According to DFT (r2SCAN), Hf3SiN(110) surface in Cmcm, #63 (12.9 Å thick layer) has an E_vac − EF of 3.70 eV.
According to r2SCAN+SOC, HfZrAg(110) surface in I4mm, #107 (9.0 Å thick layer) has an E_vac − EF of 3.79 eV.
At the DFT (PBEsol) level, SrLaAgIn(110) surface in F-43m, #216 (5.5 Å thick layer) shows an E_vac − EF of 3.00 eV.
According to DFT (PBEsol), a (010) slab of FeCo2B (thickness ~10 Å, Pd replacing the outermost Co atoms) has an E_vac − EF of 4.56 eV.
According to DFT (LDA), the (110) surface of Y2NiZn in Fm-3m (7.3 Å film) has an E_vac − EF of 2.87 eV.
At the r2SCAN+SOC level, the (010) surface of Ca6Pd5Ag in Cmmm (7.4 Å film) shows an E_vac − EF of 3.03 eV.
According to DFT (r2SCAN), Cu5GaAl2(100) surface in I4/mmm, #139 (10.5 Å thick layer) has an E_vac − EF of 4.77 eV.
At the MVS level, Ag6Al(0001) surface in R-3, #148 (4.7 Å thick layer) shows an E_vac − EF of 4.31 eV.